{"formula": "sapphire (Al₂O₃)", "case": "Hf dopant on an Al site (Hf_Al), charge 0, spin 1/2, about C3 symmetry, nucleus: Al with 6 O at 1.82 to 1.99 Å, 2.91 Å from the atom with the most spin, mean of 3 alike", "xc": "r2SCAN on HSE06 geometries", "remark": "the isotropic part lacks core polarization", "isotropic component of the aluminum-27 hyperfine interaction [MHz]": 13.1, "b(²⁷Al) = (A_∥ − A_iso)/2 [MHz]": 0.46}